Simulation summary

3C-SiC, Ru$_{\mathrm{Si}}$, neutral charge state by HSE06 hybrid DFT (remark: from a small supercell, whose images affect the defect strongly) → interatomic separation r(Ru-C) for the 4 C atoms closest to Ru 1.98 Å, Ru–C bond-stretching stiffness for each of the 4 C atoms closest to Ru 11.2 eV/Å²